Simulation summary

Calculations on CrSi2 [Fddd] (+1% isotropic strain within the (001) plane) with GAM yield a lowest zone-centre optic mode frequency (negative when imaginary) of 206.5 cm⁻¹.
Calculations on Au2In2SeS3 [Cm] with WC (remark: doubtful) yield a directionally averaged hole effective mass (harmonic mean) of 0.760 m_e.
With vdW-DF-cx, we obtain for TaRhIrAl [Pmmm] a lowest zone-centre optic mode frequency (negative when imaginary) of -31.06 cm⁻¹.
With r2SCAN, we obtain for PoO2 [Fm-3m] a lowest zone-centre optic mode frequency (negative when imaginary) of 77.33 cm⁻¹.
With MS-B86bl, we obtain for SiSeSF5 [Cm] (remark: doubtful: it includes the strain energy of another functional's geometry) a formation enthalpy of -1.89 eV per atom.
With HISS, we obtain for PtNi [R-3m] a calculated electronic band gap of 0.00 eV. In experiments on Pt0.5Ni0.5 (alloy, disordered fcc, Fm-3m), the band gap is 0 eV (a metal, no gap).
Calculations on Li2MgZnSb2 [P-4m2] with BEEF-vdW yield a calculated electronic band gap of 0.74 eV.
With r2SCAN, we obtain for CoNiAgIr [Pmm2] an average DOS within approximately ±0.2 eV of the Fermi level of 0.907 states/eV per atom, an average electron speed at the Fermi level of 2.744 10⁵ m/s, a spin polarization near the Fermi level of -53.75 % and a highest spin magnetic moment among all atomic sites of 2.149 Bohr magnetons.
Calculations on SrCaAuSb [F-43m] with rSCAN yield a volume per atom of 28.5 Å^3/atom.
With HSE06, we obtain for Sc3ZnO [Pm-3m] a formation enthalpy of -1.45 eV per atom.
With r2SCAN, we obtain for BaFe2C2 [I4/mmm] (+3% biaxial strain in (001), no Poisson relaxation) a nearest-neighbor distance averaged over all atoms of 2.208 angstrom, a smallest first-neighbour distance of iron of 1.930 angstrom and a maximum distance from Fe to its first-shell neighbors of 1.930 angstrom.
Calculations on Al5P3Bi2 [R3m] with r2SCAN yield a formation enthalpy of -0.32 eV per atom.